Computed values

HSE06 hybrid DFT gives the (10-10) surface of AlPdTi (P6_3/mmc, hexagonal) (film 11.5 angstroms in thickness) an average DOS within approximately ±0.2 eV of the Fermi level of 0.604 states/eV per atom.

HSE06 hybrid DFT gives the (10-10) surface of CaGe3V (P6_3/mmc, hexagonal) (film 10.6 angstroms in thickness) an average DOS within approximately ±0.2 eV of the Fermi level of 0.211 states/eV per atom.

HSE06 hybrid DFT predicts that the (001) surface of CuSeTe (P2_13, cubic) (film 9.4 angstroms in thickness) has an average DOS within approximately ±0.2 eV of the Fermi level of 0.467 states/eV per atom.

rev-vdW-DF2 gives a two-dimensional structure of HfS6TaZr (Cm, monoclinic) (2 layers thick) an average DOS within approximately ±0.2 eV of the Fermi level of 0.327 states/eV per atom.

r2SCAN meta-GGA gives the (101) surface of body-centered tetragonal Sn (I4/mmm, tetragonal) (film 12.8 angstroms in thickness) an average DOS within approximately ±0.2 eV of the Fermi level of 0.563 states/eV per atom.

optB86b-vdW gives Ge2SnTe4 (C2/m, monoclinic) an average DOS within approximately ±0.2 eV of the Fermi level of 0.425 states/eV per atom.

r2SCAN meta-GGA gives the (100) surface of CuAl11 (C2/m) (21.7 Å film) an average DOS within approximately ±0.2 eV of the Fermi level of 0.361 states/eV per atom.

WC predicts that the (110) surface of Bi2InY (P4/mmm, tetragonal) (film 11.8 angstroms in thickness) has an average DOS within approximately ±0.2 eV of the Fermi level of 0.582 states/eV per atom.

r2SCAN meta-GGA predicts that MgSc3Zn (Cmcm, orthorhombic) has an average DOS within approximately ±0.2 eV of the Fermi level of 0.946 states/eV per atom.

HSE06 hybrid DFT gives the (11-20) surface of AsHfSbZr (P-6m2, hexagonal) (film 5.8 angstroms in thickness) an average DOS within approximately ±0.2 eV of the Fermi level of 0.342 states/eV per atom.

r2SCAN meta-GGA gives the (001) surface of CN2Ti3 (Cmcm, orthorhombic) (film 8.5 angstroms in thickness) an average DOS within approximately ±0.2 eV of the Fermi level of 0.311 states/eV per atom.

WC gives Cu2Ni2Ru (R-3m, rhombohedral) an average DOS within approximately ±0.2 eV of the Fermi level of 0.883 states/eV per atom.

v2-sregTM gives a (11-20)-oriented film of AlAuTi (≈11 Å thick, Al → Ga substitution at the outermost Al sites) an average DOS within approximately ±0.2 eV of the Fermi level of 0.901 states/eV per atom, a spin polarisation near the Fermi level of -4.42 % and a largest atomic spin magnetic moment of 0.399 Bohr magnetons.

r2SCAN meta-GGA predicts that a (110)-oriented film of Ga2IrSc (slab thickness of about 8 Å, indexed in the ordered cell, Sc atoms nearest the surface replaced with Mg) has an average DOS within approximately ±0.2 eV of the Fermi level of 0.337 states/eV per atom.

PBEsol+U predicts that Fe2Nd2O3Se2 (I4/mmm, tetragonal) has an average DOS within approximately ±0.2 eV of the Fermi level of 1.045 states/eV per atom, a spin polarisation near the Fermi level of 60.48 % and a largest atomic spin magnetic moment of 3.784 Bohr magnetons.

DFT (PBEsol) gives InRh3 (Pmmn, orthorhombic) an average DOS within approximately ±0.2 eV of the Fermi level of 1.076 states/eV per atom.